First-principles data

Task: estimate the PBE+SOC result for tetragonal WGeSi [I4mm] (+2.25% equibiaxial strain in (100)).
Answer: electronic DOS in a window of about ±0.2 eV centered on the Fermi energy 0.225 states/eV per atom and average electron speed at the Fermi level 4.477 10⁵ m/s

Task: estimate the WC result for orthorhombic Co-Pt-Cu compound CoPtCu$_{2}$ [Pmmm] (with the lattice vectors of CoPtNi$_{2}$).
Answer: electronic DOS in a window of about ±0.2 eV centered on the Fermi energy 1.082 states/eV per atom, average electron speed at the Fermi level 2.650 10⁵ m/s, spin polarization around the Fermi energy -68.85 % and maximum site-projected spin moment 1.698 μB